Simulation summary

intermetallic Hf2Ru (P4/mmm)
functional: HSE06 hybrid DFT
remark: doubtful: it includes the strain energy of another functional's geometry
formation energy: -0.6 eV per atom

CdSnS2 (P4/mmm), In substituting for Sn, 1 in 8
functional: r2SCAN+rVV10
density of states within about 0.4 eV of the Fermi level: 0.150 states/eV per atom

Hf2AuN (hafnium gold nitride) (P6_3/mmc), antimony-on-gold substitution (Sb(Au)), site fraction 1/8
functional: MS1
density of states within about 0.4 eV of the Fermi level: 0.419 states/eV per atom

Zr5Pb3Sb (P63/mcm), In substituting for Pb, 1 in 12
functional: r2SCAN meta-GGA
lattice constant a: 8.902 Å
lattice constant c: 6.053 Å
mean distance from the doped site to its 9 nearest neighbours: 3.105 Å
change in volume per atom: -0.148 %

neptunium tetrachloride (I4_1/amd), (110) face, 17.4 Å thick layer
functional: r2SCAN meta-GGA
remark: doubtful: the cell isn't fully relaxed
magnetic moment: 0.6 μB per atom

intermetallic AuCu2 (P6_3/mmc), neutral copper vacancy (V(Cu)) (12-fold site), copper-rich, 36 atoms/cell
functional: GGA-PBEsol
formation energy: 0.5 eV

In2HfCl2Br4 (C2/m), (001) surface, 11.9 Å film
functional: DFT-LDA
remark: doubtful: it includes the strain energy of another functional's geometry
surface energy: 0.1 J/m²

Al5P2AsSb2 (R3m)
functional: r2SCAN meta-GGA
volume: 24 Å³ per atom

Cu2SnP2 (copper tin phosphide) (P-3m1), (10-11) face, 8.8 Å thick layer
functional: r2SCAN+D3(BJ)
density of states within about 0.2 eV of the Fermi level: 0.426 states/eV per atom

SrInSnH (P3m1)
functional: r2SCAN meta-GGA
shear modulus (Hill average): 27.39 GPa
Young's modulus (Hill average): 66.66 GPa
elastic constant C11: 99.06 GPa
elastic constant C12: 31.36 GPa
elastic constant C13: 17.33 GPa
elastic constant C33: 48.95 GPa

sodium tin bromide, chlorine-on-bromine substitution (Cl(Br)) (next to 3 Na and 3 Sn) in a sheet, site fraction 1/12
functional: r2SCAN meta-GGA
ionization energy: 6.5 eV

CuBiSF2 (Cmcm), neutral Cu-on-Bi antisite, 30-atom cell
functional: r2SCAN meta-GGA
mean outward shift of the defect site's first shell of neighbours: -0.052 Å
largest shift of a host atom: 0.841 Å

intermetallic MnPt3Cu (Cmcm), (001) face, 5.8 Å thick layer
functional: HSE06 hybrid DFT
remark: not the ground state; doubtful: it includes the strain energy of another functional's geometry
surface energy: 1.9 J/m²

GaAl2PSb2 (P3m1), Ge substituting for P (next to 3 Al and 1 Ga), 1 in 6
functional: HSE06 hybrid DFT
calculated widest gap near the Fermi level: 0.853 eV
calculated gap between filled and empty levels: 0.000 eV

Ba4BiSe2 (I41/amd), Zr substituting for Ba, 1 in 16
functional: r2SCAN meta-GGA
density of states within about 0.4 eV of the Fermi level: 0.656 states/eV per atom

intermetallic Mg2Au4AgZn (P4/mmm), copper-on-magnesium substitution (Cu(Mg)) (14-fold site), site fraction 1/8
functional: HSE06 hybrid DFT
density of states within about 0.4 eV of the Fermi level: 0.250 states/eV per atom